First-principles data

formula  system  theory  remark  Al 2p BE (vs. E_F, calibrated to one measured line) [eV]
amorphous Al2O3 between TiN(001) electrodes with 5.2 more O per nm²  Al atom (bonded to 4 O at 1.78 to 1.80 Å; 3.2 Å into the amorphous Al2O3 from the electrode's outer plane) in a stack  LAK ΔSCF on r2SCAN geometries  atoms' shifts narrowly missed their lab check; one small model of the interface; the stack has a lower, rebuilt form; the oxide's binding energies are probably too high  74.14
amorphous HfO2 sandwiched between Ti3AlC(001) electrodes  Al atom (bonded to 7 Ti at 2.68 to 2.92 Å and 1 Hf at 2.75 Å; 3.8 Å from the defect's centre; 0.3 Å into the electrode from the electrode's outer plane) at Si on Hf's site (3.2 Å into the amorphous HfO2 from the electrode's outer plane) in a stack  PBEsol ΔSCF on r2SCAN geometries  atoms' shifts narrowly missed their lab check; one small model of the interface; the stack's own moments are left out  71.90
W(110)/amorphous Al2O3/W(110) with an excess of 6.2 O atoms nm⁻²  Al atom (bonded to 5 O at 1.80 to 1.93 Å; 3.0 Å into the amorphous Al2O3 from the electrode's outer plane) in a stack  PBEsol ΔSCF on r2SCAN geometries  atoms' shifts narrowly missed their lab check; one small model of the interface; the stack has a lower, rebuilt form; the oxide's binding energies are probably too high  74.90